Calculations on B on Si's site next to B on Si's site in alpha-quartz SiO2 (P3221) (charge -1, C1 symmetry, local vibrational mode: the highest of 3, in a phonon gap) with PBEsol at r²SCAN's lattice (remark: its lab check passed, but had no case like this) yield a harmonic frequency of 895 cm^-1.
With hybrid DFT (HSE06), we obtain for interstitial Fe in zinc-blende BP (F-43m) (remark: a lower state may be missing; this method missed its lab check on levels) a no-phonon line energy for electron trapping by the defect in charge state +1 of 1.35 eV, a Franck–Condon shift for electron capture at charge +1 of 0.11 eV, an average vibrational quantum for electron capture by a centre of charge +1 of 59 meV, a lower bound on the Huang–Rhys factor S for electron capture in charge state +1 of 1.9, a classical energy barrier to non-radiative electron capture by the defect in charge state +1 of 3.50 eV and a luminescence band maximum for radiative capture of an electron by the defect with charge +1 of 1.24 eV.
Calculations on the aqueous oxidation of the Ge-H bond of GeH3-H by HO2⁻ (3 further explicit waters, etchant at 1 mol/L, one-step oxidation) with PBE0-D3(BJ)/SMD//B3LYP-D4 (remark: this method missed its lab check; the change with temperature is unreliable; ωB97M-V's barriers for Ge and SiGe are far above those from measured etch rates) yield a base-10 logarithm of the per-bond Eyring rate in s⁻¹ at 80 °C and an etchant concentration of 1 mol L⁻¹ of -5.2.
With DFT (r2SCAN), we obtain for Ru on the Ti site (Ru_{Ti}) in tetragonal PbTiO3 (remark: the spin is unsure) a local magnetic moment on the Ru atom in charge state +1, within its PAW sphere of 1.91 μB, a local magnetic moment on the Ru atom in charge state 0, within its PAW sphere of 1.39 μB and a local magnetic moment on the Ru atom in charge state -1, within its PAW sphere of 0.82 μB.
Calculations on gaseous WCl5(NHMe) with PBE0-D3(BJ) yield a closest W-Cl separation between the central atom and its ligands of 2.288 angstrom, an upper end of the range of central W to ligand Cl distances of 2.311 angstrom, a W-N bond length (central atom to ligand) of 1.933 angstrom, an intrinsic atomic orbital charge on the central W of 1.41 e and an atoms-in-molecules (AIM) charge of the central W atom of 2.63 e.
Calculations on a N interstitial defect (N_{i}) in HfZrO4 (Pc, no. 7) (polar orthorhombic phase, Hf and Zr in alternate (001) planes, charge -2, spin 1/2, about C1 symmetry, nucleus: O with 1 Zr at 2.05 Å and 2 Hf at 2.06 to 2.19 Å, 2.44 Å from the atom with the most spin) with hybrid DFT (HSE06) (remark: this charge is never the stable one) yield a local p-channel spin population (PAW-sphere projection) of 0.033 electrons.
With r²SCAN on r²SCAN+rVV10 geometries, we obtain for one CH4 molecule in Si32P4O74 model of phosphosilicate glass with one phosphorus atom per eight silicon atoms (guest in the most stable position of one cell, its centre 3.07 Å from the nearest atom of the empty glass, nearest guest–host pair H–O at 2.73 Å) (remark: not checked against measurements; the glass is a bond-switching model) an energy of solution from the gas phase (negative if energetically favourable) of -0.04 eV.
With hybrid DFT (HSE06), we obtain for La-Ta co-doped m-Hf0.5Zr0.5O2 (P21/c), 3.12 cat% La and 3.12 cat% Ta (zero stress, one Hf15Zr15LaTaO64 special quasirandom structure (SQS)) (remark: not checked against measurements) a shortest axis of the pseudocubic unit cell of 5.157 angstrom, a second-longest pseudocubic lattice parameter of 5.197 angstrom and a long-axis lattice parameter of the pseudocubic cell of 5.329 angstrom.